Calculated properties

Formula  Symmetry  Case  Functional  Remark  Result
AlN  P63mc  wurtzite structure, under a constant hydrostatic pressure of 4 GPa, in tension along [2-1-10], other stresses relaxed, stress and strain counted from the hydrostatic state  RPBE  not checked against measurements  tensile σ_ideal (first true-stress peak) 32.3 GPa; engineering tensile strain at peak stress 16.2 %
gaseous PtOF  -  name: fluorooxoplatinum  B2GP-PLYP-D3(BJ)//ωB97X-D3(BJ)  not checked against measurements  vertical photodetachment energy of the anion 3.83 eV
*(CH₃)₃CNH₂ → *(CH₃)₃CNH + *H on TaSi₂(101̄2) (Si-terminated)  -  -  harmonic transition-state theory on r²SCAN+rVV10//rev-vdW-DF2  the same calculation in rev-vdW-DF2 missed its lab check on barriers  log10 of the forward rate coefficient in s⁻¹ at 200 °C 4.6; log10 of the forward rate coefficient in s⁻¹ at 300 °C 6.1; log10 of the forward rate coefficient in s⁻¹ at 400 °C 7.1; log10 kb (s⁻¹ per site, unit coverages) at 300 °C -1.5; reactive sticking coefficient at 300 °C (log10) -0.9
amorphous InGaZnO₄ with a low mass density of 5.24 g cm⁻³  -  O atom (bonded to 2 In and 2 Zn; 2.77 Å from the defect) at an O vacancy holding two H (charge 0; as two H on metals; the missing O was bonded to 2 In and 2 Zn; nearest metals Zn at 2.1 Å, In at 2.2 Å, Zn at 2.6 Å, In at 3.2 Å and Ga at 3.4 Å)  r2SCAN meta-GGA  not checked against measurements; a learned potential made the glass; includes a lasting rearrangement of the glass; with the core hole its sign may differ  initial-state chemical shift of the O 1s binding energy from its mean in the defect-free film 0.32 eV; initial-state contribution to the O 1s binding energy shift, referenced to the same atom with no defect present -0.01 eV
the aqueous cleavage of the Si-B bond of Si(OH)3-BH3⁻ (a cluster model of boron-doped silicon) by water  -  3 further explicit waters, in pure water, an alternative to the lowest path found, direct path with no adduct  r²SCAN-D4/SMD//B3LYP-D4  this method missed its lab check  ΔG‡(25 °C, largest rise from reactants or any earlier minimum) 115.9 kJ mol⁻¹
As1 Ga1  -  Sb dopant on an As site (SbAs), charge-neutral  DFT (PBEsol)  -  diagonal element of the isotropic on-site force-constant matrix of Sb 10.9 eV/Å²
a shorted capacitor of polar (Pca21) ZrO2 (001) between Pd(111) electrodes  -  8 cation planes thick, fcc Pd strained to fit the film, abrupt single-domain model, polarization counted from cubic fluorite, planes counted from the interface that the polarization points away from  r²SCAN+rVV10  not checked against measurements; the electrode is strained by up to 5.9%  layer-projected DOS at the Fermi energy, cation layer 1 0.045 per eV per cation; layer-projected DOS at the Fermi energy, cation layer 2 0.0024 per eV per cation; layer-projected DOS at the Fermi energy, cation layer 3 0.00016 per eV per cation; layer-projected DOS at the Fermi energy, cation layer 4 1.4e-05 per eV per cation; layer-projected DOS at the Fermi energy, cation layer 5 3e-05 per eV per cation; layer-projected DOS at the Fermi energy, cation layer 6 0.00043 per eV per cation
Cl/Si₀.₅Ge₀.₅(100)-(2×1) at a coverage of 1 Cl per dimer atom  -  recoil ejection of SiCl from the surface, kick along the outward normal to the group SiCl as a whole, which has 1 Si-Si and 2 Si-Ge bonds to the surface and whose Si lies 2.05 Å below the highest atom, 1.22 nm² cell at 0 K  PBEsol on r²SCAN geometries  not checked against measurements  energy required to fully detach neutral SiCl without re-optimisation of either fragment 5.67 eV
Pd/Si-terminated Fe2P-type Pd2Si(10-10) with a flat, clean surface  -  (1×1) slab  r²SCAN + Boltzmann transport  this method missed its lab check on pure metals  complement of the specularity parameter, 1 - p (0 for specular scattering) 0.389; Δρ·d per surface, thick-film limit, averaged over current directions 11.93 μΩ cm nm; thickness-normalized surface resistivity contribution, Δρ·t per surface, thick film, [0001] current direction 5.44 μΩ cm nm; thickness-normalized surface resistivity contribution, Δρ·t per surface, thick film, [12̄10] current direction 18.42 μΩ cm nm; degree of diffuse electron scattering 1 - p without relaxation (0 when purely specular) 0.387; Δρ·d per surface, thick-film limit, p = 0 30.64 μΩ cm nm
gas-phase reaction AlCl2(O2CH) → AlHCl2 + CO2  -  -  r²SCAN-D4//PBE0-D3(BJ)  not checked against measurements; the saddle lies below the separated products  one-step activation enthalpy at 298 K 172.0 kJ mol⁻¹
a-InGaZnO (In:Ga:Zn = 1:1:2)  -  In atom (bonded to 5 O; 2.53 Å from the defect) at interstitial H (charge -1; as a hydroxyl; nearest metals In at 2.5 Å, In at 2.6 Å, In at 2.8 Å, Zn at 2.8 Å and Ga at 3.0 Å)  r2SCAN meta-GGA  such values missed their lab check, which had only other elements; a learned potential made the glass; metals trap two of the electrons, and in HSE06 such forms are almost never as stable as charge +1; includes a lasting rearrangement of the glass  C_Q(¹¹⁵In) 174 MHz; EFG tensor asymmetry 0.78
anatase-type TiO₂ containing 1 oxygen vacancy and 2 Ti-site Er for every 8 formula units  -  most stable of the configurations tested, unstressed P1 structure, axes as in ideal anatase with a ≤ b, single-domain constant-strain values at 0 K  DFT (PBEsol)  the same calculation in r2SCAN+rVV10 missed its lab check; the anatase cell is probably only metastable; the anatase cell is partly reconstructed  large-signal permittivity along b over ±1 MV/cm 25.9; induced polarization along b at 1 MV/cm (stiffer sense) 2.05 μC/cm2; ESD at 1 MV/cm along b (stiffer bias polarity) 1.00 J/cm³; electric-field-induced polarisation under 1 MV/cm in the more polarisable sense of the b axis 2.35 μC/cm2; charged energy density for a b-axis field of 1 MV/cm with the dielectrically softer polarity 1.21 J/cm³
wurtzite AlN with 4.17% Dy on the cation sublattice  -  relaxed lattice parameters and positions (zero stress), one Al₄₆Dy₂N₄₈ SQS, no configurational averaging  r2SCAN meta-GGA  the same calculation in r2SCAN+rVV10 missed its lab check  optical dielectric constant normal to the c-axis 4.33; optical dielectric constant along the c-axis 4.50
decomposition of adsorbed RuH(PF₂)₂(PF₃)₂ to adsorbed RuH(PF₂)(PF₃)₂ and adsorbed PF₂ on the Ru(0001) surface  -  -  RPBE//rev-vdW-DF2  a bond is so stretched that an adsorbate may be little more than its pieces; the saddle has no imaginary mode on a rigid slab; the path may not begin at the reactant's pose  forward activation barrier from the adsorbed reactant 0.14 eV
Co  P6₃/mmc, no. 194  randomly placed Si atoms on Co sites, defect-to-lattice-site ratio 12.0:100, initial spin moments aligned parallel  DFT (PBEsol)  -  mean absolute local magnetic moment 1.18 Bohr magnetons; maximum magnitude of the on-site magnetic moment 1.59 Bohr magnetons
amorphous In-Zn oxide (In:Zn = 2:1)  -  In atom (bonded to 4 O; 3.27 Å from the defect) at an O vacancy (charge +2; the missing O was bonded to 3 In; nearest metals In at 2.2 Å, In at 2.4 Å, In at 2.6 Å, In at 3.2 Å and Zn at 3.3 Å)  r2SCAN meta-GGA  such values missed their lab check, which had only other elements; a learned potential made the glass  C_Q(¹¹⁵In) -237 MHz; EFG tensor asymmetry 0.12